formula, symmetry, system, functional, remark, result
bulk NiCl2, R-3m, etch reaction NiCl2(s) + 2 HNMe2(g) → Ni(NMe2)2(g) + 2 HCl(g), HSE06-D3(BJ)//r2SCAN+rVV10, only r2SCAN+rVV10 has a lab check's verdict; its electronic state is in doubt, overall reaction energy per atom removed 4.59 eV
freestanding (-101)-oriented monoclinic Hf0.5Zr0.5O2 (P21/c) thin film with a thickness of 8 cation layers, -, "Hf and Zr in alternate planes, with 1 × (O replaced by NH) on each face per 35 Å² cell", r2SCAN+rVV10, not checked against measurements; sensitive to the arrangement of H, "magnitude of the difference between its faces' vacuum levels 0.01 eV; change in ionisation energy from the bare film (from the bulk band edge, mean of both faces) -0.35 eV"
Ta, "Im-3m, cubic", "Sc substituting for Ta at the (112) coherent twin boundary, after sliding sideways from the ideal structure", PBEsol on r2SCAN geometries, not checked against measurements; the reference site may not be converged, "segregation energy (on the site nearest the fault plane, negative if bound) -0.175 eV"
hydrogenated amorphous silicon carbide (SiC:H) with 42% H (modelled as Si40C44H60), -, one HF molecule, r2SCAN on r2SCAN+rVV10 geometries, not checked against measurements; the glass is a bond-switching model, "barrier to permeation (highest point of the easiest path through the glass, relative to the free gas, median over 5 cells) 0.83 eV; barrier to diffusion (highest point of the easiest path through the glass, relative to the lowest site, median over 5 cells) 1.08 eV"